We ran ωB97M-V//ωB97X-D3(BJ) on the gas-phase dissociation CoCp(chd) → Co(chd) + Cp (chd: 1,3-cyclohexadiene) (remark: not checked against measurements; the double hybrid and the other functionals disagree; a ground state's spin is unsure) and found that its BDE at 0 K is 4.19 eV.
We ran HSE06 on r2SCAN+rVV10 geometries on AlN, layered hexagonal, buckling suppressed by constraint, cation-site dopants Ca (16.7%) and Si (16.7%) (in-plane cell vectors of the wurtzite phase's (0001) plane scaled by -2% biaxial strain, one special quasi-random Al$_{32}$Ca$_8$Si$_8$N$_{48}$ cell) (remark: not checked against measurements) and found that its top of the valence band relative to that in the wurtzite film after aligning at the anion sites is -0.01 eV and its bottom of the conduction band relative to that in the wurtzite film after aligning at the anion sites is -1.670 eV.
When a free-standing (-201) film of 6 cation layers cut from θ (C2/m) Al2O3 (indexed on a 11.8 × 2.9 × 5.6 Å cell, 2×1 cell, with 2 H2O taken up on each face per 41 Å² cell) is calculated with LDA on r2SCAN+rVV10 geometries (remark: the same calculation in r2SCAN+rVV10 missed its lab check), the specific surface energy (mean of both faces, relative to the crystal and free H2O at 0 K) is -0.17 J/m^2 and the reaction energy per H$_2$O taken up by the bare film (negative if exothermic) is -2.076 eV.
We ran PBEsol on diffusion of the interstitial F in bulk fluorite NiSi2 (remark: not checked against measurements) and found that its migration barrier E$_m$ is 1.16 eV.